Simulation summary

At the r2SCAN+rVV10 level, the (100) face of Fr2AgAuCl6 (I4/mmm) (3.6 Å slab) (remark: doubtful: it includes the strain energy of another functional's geometry) shows a surface energy of 0.22 J/m².